Calculations on Zr$_2$SiC (space group P6$_3$/mmc, #194) (+1% biaxial strain parallel to (0001)) with r2SCAN yield an ε$_⊥$ (normal to the (0001) plane) of -0.762 %.
With TM, we obtain for FeIrNiGa (space group F-43m) a near-Fermi-level density of states (DOS, window half-width ≈ 0.2 eV) of 0.948 states/eV per atom, a ⟨v$_F$⟩ of 2.315 10⁵ m/s, a DOS spin polarization near E$_F$ of -60.21 % and a maximum local spin moment of 2.951 Bohr magnetons.
With PBEsol, we obtain for Al$_2$SSe$_2$ (space group I4$_1$md, #109) (pressure: 1 GPa) an effective mass of electrons of 0.37 mₑ.
With AM05, we obtain for LiYO$_2$ (space group P6$_3$/mmc, #194) an effective mass of electrons of 0.50 mₑ.